## K₂PtBr₆ (potassium bromoplatinate) [#148]
HSE results
calculated E_gap: 2.20 eV

## Li₂ZnSiS₄ [#82]
HSE results
calculated E_gap: 4.47 eV
experiment: Li2ZnSiS4 (orthorhombic): band gap 3.9 eV